* tungsten tantalum carbide (W2Ta2C3) in C2/m: DFT (r2SCAN) mean atomic volume 11.7 Å³ per atom
* calcium magnesium sulfide (CaMgS2) in P4/mmm: DFT (PBEsol) mean atomic volume 20.1 Å³ per atom